bare TiN(100), tricarbonyl(trimethylenemethane)ruthenium adsorbed on a full inhibitor layer of 1-octanethiol (bound by OctSH → C8H17S* + ½ H2; 5.6 per nm²), less one molecule per cell,, 1.78 nm² cell
functional: r²SCAN+rVV10
remark: not checked against measurements; its electronic state is in doubt; the reference layer relaxed to a lower form
E_ads of the molecule (negative = bound): -0.46 eV

(2×2) oxygen-covered Ru(0001) surface (¼ ML in threefold hcp sites), reaction MoO2Cl2 → MoO2Cl* + Cl* at a full inhibitor layer of (dimethylamino)trimethylsilane (bound by SiMe3(NMe2) → SiC3H9* + C2H6N*; 1.1 per nm²), less one molecule per cell,, surface cell area 1.76 nm²
functional: rev-vdW-DF2//r²SCAN+rVV10
remark: not checked against measurements
adsorbed-product state energy with respect to the isolated reactants: -2.93 eV

non-crystalline RuO₂ skin on Ru(0001) carrying 3.8 OH groups per nm² (native oxide of ruthenium, modelled), tricarbonyl(trimethylenemethane)ruthenium adsorbed on a full inhibitor layer of butylphosphonic acid (bound by BuPO3H2 + OH* → PC4H10O3* + H2O; 3.8 per nm²), supercell area 1.57 nm², p_gas = 10 Pa
functional: transition-state theory on rev-vdW-DF2//r²SCAN+rVV10
remark: not checked against measurements; its electronic state is in doubt; one patch of a glass that a learned potential made; with estimated vibrations
log10 θ_eq of the intact molecule at 250 °C, neglecting reactions: -8.9

GaN(0001) with 0.75 ML OH + 0.25 ML H₂O on the surface Ga atoms, tricarbonyl(trimethylenemethane)ruthenium adsorbed, surface cell area 1.05 nm²
functional: transition-state theory on ωB97M-V//r²SCAN+rVV10
remark: not checked against measurements; the polar slab has an unscreened field; the slab has a lower form
k_B T² d ln k_des/dT for molecular desorption at 250 °C: 0.41 eV
log10 of the molecular desorption rate constant in s⁻¹ at 150 °C: 12.0
log10 of the molecular desorption rate constant in s⁻¹ at 250 °C: 13.0

bare Si-Co-Si-terminated CoSi₂(111) surface, reaction Hf(NMe2)4 → C8H23HfN4* + H* (by C-H scission; Hf(NMe2)4 = tetrakis(dimethylamido)hafnium) at a full inhibitor layer of (dimethylamino)trimethylsilane (bound by SiMe3(NMe2) → SiC5H14N* + H*; 2.7 per nm²), less one molecule per cell,, surface cell area 1.10 nm²
functional: r²SCAN+rVV10
Bader net atomic charge of the reacting Si at the saddle point: 0.60 e
Bader net atomic charge of the reacting C at the saddle point: 0.55 e
Bader net atomic charge of the reacting H at the saddle point: -0.22 e

α-cristobalite SiO2(101) with 4.9 Cl per nm², reaction Cl* + HfCp(NMe2)3 → NMe2* + Hf(C5H5)Cl(NMe2)2 (HfCp(NMe2)3 = (cyclopentadienyl)tris(dimethylamido)hafnium), 1.63 nm² cell
functional: HSE06-D3(BJ)//r²SCAN+rVV10
remark: r2SCAN+rVV10 missed its lab check on barriers; a lower path may exist
activation barrier from the adsorbed state: 0.94 eV
transition-state level, with the zero of energy at the separated reactants: 0.22 eV

clean Mo(110) surface, MoO2Cl2 adsorbed on a full inhibitor layer of butanethiol (bound by BuSH → C4H9S* + ½ H2; 5.9 per nm²), less one molecule per cell,, surface cell area 1.54 nm²
functional: transition-state theory on r²SCAN+rVV10
remark: not checked against measurements; it binds more strongly between the inhibitors; the adsorbed precursor is ionized, so this holds only at about one per cell; with estimated vibrations
k_B T² d ln k_des/dT for molecular desorption at 400 °C: 0.94 eV
lg(A/s⁻¹) for desorption of the undissociated molecule, T = 400 °C: 16.4
log10 of the molecular desorption rate constant in s⁻¹ at 250 °C: 7.4
log10 of the molecular desorption rate constant in s⁻¹ at 400 °C: 9.4
log10 of the molecular desorption rate constant in s⁻¹ at 550 °C: 10.7

amorphous Al₂O₃ surface bearing 7.2 OH groups per nm², reaction [C6H5N]H* + InCp → [C6H5N]In* + CpH (InCp = (cyclopentadienyl)indium) at a full inhibitor layer of aniline (bound by aniline + OH* → C6H6N* + H2O; 4.5 per nm²), less one molecule per cell,, surface cell area 1.11 nm²
functional: rev-vdW-DF2//r²SCAN+rVV10
remark: not checked against measurements; one patch of a glass that a learned potential made; the slab has a lower form
transition-state level, with the zero of energy at the separated reactants: 1.00 eV
activation barrier from the adsorbed state: 1.39 eV
adsorbed-product state energy with respect to the isolated reactants: 0.43 eV
energy of the separated products relative to the separated reactants: 0.87 eV

H/Si(100)-(2×1) at one H per dimer atom, reaction Si-H* + Mo(NtBu)2(NMe2)2 → Si-Mo(NtBu)2(NMe2)* + HNMe2 (Mo(NtBu)2(NMe2)2 = bis(tert-butylimido)bis(dimethylamido)molybdenum), supercell area 2.36 nm², p_gas = 10 Pa
functional: transition-state theory on HSE06-D3(BJ)//r²SCAN+rVV10
remark: r2SCAN+rVV10 missed its lab check on sticking probabilities; a higher saddle may lie on the way
Arrhenius activation energy of the reaction from the adsorbed state at 250 °C: 0.56 eV
log k (base 10, k in s⁻¹) for the surface reaction from the adsorbed state at 250 °C: 7.9
log10 of the reaction probability per impingement at T = 250 °C: -4.5

amorphous HfO2 with 6.7 OH per nm², tris(methylcyclopentadienyl)yttrium adsorbed on a full inhibitor layer of (dimethylamino)trimethylsilane (bound by SiMe3(NMe2) + H* → SiC3H9* + C2H7N; 2.5 per nm²), 1.19 nm² cell
functional: optB88-vdW//r²SCAN+rVV10
remark: not checked against measurements; one patch of a glass that a learned potential made
E_ads of the molecule (negative = bound): -1.22 eV

bare W(110), reaction [C4H9S]* + ZrCp(NMe2)3 → NMe2* + [C4H9S]Zr(C5H5)(NMe2)2 (ZrCp(NMe2)3 = (cyclopentadienyl)tris(dimethylamido)zirconium) at a full inhibitor layer of butanethiol (bound by BuSH → C4H9S* + ½ H2; 6.1 per nm²), less one molecule per cell,, 1.48 nm² cell
functional: r²SCAN+rVV10
remark: not checked against measurements; from a constrained structure, not a true saddle; the reference layer relaxed to a lower form
transition-state level, with the zero of energy at the separated reactants: 5.66 eV
activation barrier from the adsorbed state: 6.30 eV

wurtzite-phase ZnO(0001) hydroxylated to a coverage of 5.6 bridge-bonded OH per nm², reaction [C6H5N]H* + Hf(NMe2)4 → [C6H5N]Hf(NMe2)3* + HNMe2 (Hf(NMe2)4 = tetrakis(dimethylamido)hafnium) at a full inhibitor layer of aniline (bound by aniline + OH* → C6H6N* + H2O; 4.9 per nm²), supercell area 1.44 nm², p_gas = 10 Pa
functional: transition-state theory on r²SCAN+rVV10
remark: not checked against measurements; from a constrained structure, not a true saddle; the final products' energy is unknown; the polar slab has an unscreened field; with estimated vibrations
lg(r_net / s⁻¹) per site, competing pathways excluded, T = 150 °C: -88.5
lg(r_net / s⁻¹) per site, competing pathways excluded, T = 250 °C: -73.0
lg(r_net / s⁻¹) per site, competing pathways excluded, T = 350 °C: -62.5

amorphous MoO3 with 4.1 OH per nm² (a model of molybdenum's native oxide), carrying the product of O-H* + Ru(C6H6)(chd) → O-Ru(C6H6)(chd·H)*, reaction Ru(C6H6)(chd·H)* + H2 → RuH(C6H6)* + chd·H2, 1.46 nm² cell, gas at 10 Pa
functional: transition-state theory on optB88-vdW//r²SCAN+rVV10
remark: not checked against measurements; a lower path may exist; one patch of a glass that a learned potential made; the precursor's own reaction is doubtful; with estimated vibrations
lg(r_net / s⁻¹) per site, competing pathways excluded, T = 150 °C: -16.4
lg(r_net / s⁻¹) per site, competing pathways excluded, T = 250 °C: -12.3
lg(r_net / s⁻¹) per site, competing pathways excluded, T = 350 °C: -9.8
lg(r_net / s⁻¹) per site, competing pathways excluded, T = 450 °C: -8.1

clean Co(0001) surface, reaction CoCp(CO)2 → Co(C5H5)(CO)* + CO* (CoCp(CO)2 = dicarbonyl(cyclopentadienyl)cobalt) at a full inhibitor layer of aniline (bound by aniline → C6H6N* + ½ H2; 2.0 per nm²), surface cell area 1.47 nm²
functional: rev-vdW-DF2//r²SCAN+rVV10
remark: not checked against measurements; the inhibitors move aside, over an unknown barrier
adsorbed-product state energy with respect to the isolated reactants: -2.37 eV

amorphous Ta2O5 with 4.7 OH per nm², carrying the product of O-H* + Mo(NMe2)4 → O-Mo(NMe2)3* + HNMe2 (with further changes of bonds), reaction Mo(NMe2)2(NMe2·H)* + H2 → MoH(NMe2)(NMe2·H)* + HNMe2, supercell area 1.27 nm², p_gas = 10 Pa
functional: transition-state theory on ωB97M-V//r²SCAN+rVV10
remark: not checked against measurements; one patch of a glass that a learned potential made; the precursor's own reaction is doubtful; the slab has a lower form
lg(r_net / s⁻¹) per site, competing pathways excluded, T = 150 °C: -10.0
lg(r_net / s⁻¹) per site, competing pathways excluded, T = 250 °C: -7.6
lg(r_net / s⁻¹) per site, competing pathways excluded, T = 350 °C: -5.9
lg(r_net / s⁻¹) per site, competing pathways excluded, T = 450 °C: -4.7

bare NiSi(010) surface, indexed in Pnma with b as the shortest axis, reaction MoO2Cl2 → MoOCl2* + O* at a full inhibitor layer of aniline (bound by aniline → C6H6N* + H*; 2.7 per nm²), less one molecule per cell,, supercell area 1.13 nm², p_gas = 10 Pa
functional: transition-state theory on optB88-vdW//r²SCAN+rVV10
remark: not checked against measurements; the product can fall back, so it assumes a further step that takes 1 s; the slab has a lower form; with estimated vibrations
lg(r_net / s⁻¹) per site, competing pathways excluded, T = 250 °C: -4.4
lg(r_net / s⁻¹) per site, competing pathways excluded, T = 400 °C: -3.5
lg(r_net / s⁻¹) per site, competing pathways excluded, T = 550 °C: -2.9

clean Cu(100) surface, reaction Hf(NMe2)4 → Hf(NMe2)3* + NMe2* (Hf(NMe2)4 = tetrakis(dimethylamido)hafnium) at a full inhibitor layer of aniline (bound by aniline → C6H6N* + ½ H2; 3.9 per nm²), less one molecule per cell,, supercell area 1.01 nm², p_gas = 10 Pa
functional: transition-state theory on rev-vdW-DF2//r²SCAN+rVV10
remark: not checked against measurements; with estimated vibrations
log k (base 10, k in s⁻¹) for the surface reaction from the adsorbed state at 250 °C: -5.4

bare Cu(111) versus 4H-SiC(0001), with one H on each top Si atom, initial uptake of tetrakis(tert-butoxo)hafnium with no inhibitor, precursor at 10 Pa
functional: transition-state theory on optB88-vdW//r²SCAN+rVV10 (no better than guessing on published processes)
remark: r2SCAN+rVV10 missed its lab check on sticking probabilities; first steps on ideal surfaces, not a film's selectivity; the limits are for a further step that takes 1 s or no time; this approach missed its lab check on selectivity; uptake on H-terminated SiC is rough
lower limit of log10 of the uptake rate on Cu(111) over that on H-terminated SiC at 250 °C: 18.5
lower limit of log10 of the uptake rate on Cu(111) over that on H-terminated SiC at 350 °C: 14.0
upper limit of log₁₀ of R(Cu(111))/R(H-passivated SiC) at T = 250 °C: 21.5
upper limit of log₁₀ of R(Cu(111))/R(H-passivated SiC) at T = 350 °C: 18.4

wurtzite CoO(0001) with 5.7 bridging OH per nm² (a model of native cobalt oxide), reaction O-H* + HfCp(NMe2)3 → O-Hf(C5H5)(NMe2)2* + HNMe2 (HfCp(NMe2)3 = (cyclopentadienyl)tris(dimethylamido)hafnium), surface cell area 1.40 nm²
functional: optB88-vdW//r²SCAN+rVV10
remark: not checked against measurements; this method nearly closes the oxide's gap
adsorbed-product state energy with respect to the isolated reactants: -3.03 eV
energy of the separated products relative to the separated reactants: -2.42 eV
byproduct desorption energy, E_des: 0.61 eV

Si0.5Ge0.5(100)-(2×1), with one H on each dimer atom, reaction Ge-H* + RuCp2 → Ge-Ru(C5H5)* + CpH (RuCp2 = bis(cyclopentadienyl)ruthenium), 1.22 nm² cell
functional: HSE06-D3(BJ)//r²SCAN+rVV10
remark: r2SCAN+rVV10 missed its lab check on barriers; one random arrangement of the alloy
activation barrier from the adsorbed state: 2.01 eV
transition-state level, with the zero of energy at the separated reactants: 1.30 eV

a-Si₃N₄ surface bearing 4.3 NH₂ groups and 4.3 NH groups per nm², reaction N-H* + Ru(EtCp)2 → N-Ru(EtCp)* + EtCpH (Ru(EtCp)2 = bis(ethylcyclopentadienyl)ruthenium) at a full inhibitor layer of octylphosphonic acid (bound by OctPO3H2 + NH2* → PC8H18O3* + NH3; 4.3 per nm²), supercell area 1.16 nm², p_gas = 10 Pa
functional: transition-state theory on optB88-vdW//r²SCAN+rVV10
remark: not checked against measurements; from a constrained structure, not a true saddle; its edge-sharing tetrahedra may be unusually reactive; one patch of a glass that a learned potential made; other bonds change too; the final products' energy is unknown; the slab has a lower form; with estimated vibrations
lg(r_net / s⁻¹) per site, competing pathways excluded, T = 150 °C: -91.6
lg(r_net / s⁻¹) per site, competing pathways excluded, T = 250 °C: -74.4
lg(r_net / s⁻¹) per site, competing pathways excluded, T = 350 °C: -62.7

bare C54 TiSi₂(001) surface, reaction [C2H5O]* + MoCl5 → Cl* + [C2H5O]MoCl4* at a full inhibitor layer of ethanol (bound by EtOH → C2H5O* + H*; 5.1 per nm²), less one molecule per cell,, supercell area 1.57 nm², p_gas = 10 Pa
functional: transition-state theory on r²SCAN+rVV10
remark: not checked against measurements; from a constrained structure, not a true saddle; the product can fall back, so it assumes a further step that takes 1 s; the slab has a lower form; with estimated vibrations
lg(r_net / s⁻¹) per site, competing pathways excluded, T = 250 °C: -5.4
lg(r_net / s⁻¹) per site, competing pathways excluded, T = 400 °C: -3.8
lg(r_net / s⁻¹) per site, competing pathways excluded, T = 550 °C: -3.1

clean Rh(111) surface, reaction [C4H9S]* + Hf(NMe2)4 → NMe2* + [C4H9S]Hf(NMe2)3 (Hf(NMe2)4 = tetrakis(dimethylamido)hafnium) at a full inhibitor layer of butanethiol (bound by BuSH → C4H9S* + ½ H2; 7.0 per nm²), supercell area 0.99 nm², p_gas = 10 Pa
functional: transition-state theory on r²SCAN+rVV10
remark: not checked against measurements; a surface atom is drawn up, over an unknown barrier; an inhibitor lifts off the surface, over an unknown barrier; from a constrained structure, not a true saddle; r2SCAN+rVV10's magnetism here may be an artefact; with estimated vibrations
Arrhenius activation energy of the reaction from the adsorbed state at 250 °C: 3.70 eV
log10(A / s⁻¹) for the reaction from the adsorbed state at 250 °C: 8.5
log k (base 10, k in s⁻¹) for the surface reaction from the adsorbed state at 250 °C: -27.2
log10 of the reaction probability per impingement at T = 250 °C: -42.2

bare cubic TaN(100), distorted, reaction Si(nPr)(OMe)3 → C6H15O3Si* + H* (by C-H scission, on the surface's metal atoms; Si(nPr)(OMe)3 = trimethoxy(propyl)silane), 1.54 nm² cell
functional: RPBE//r²SCAN+rVV10
remark: not checked against measurements; a structure isn't fully relaxed; its electronic state is in doubt; the ideal slab's distortion is peculiar to this cell
adsorbed-product state energy with respect to the isolated reactants: -0.26 eV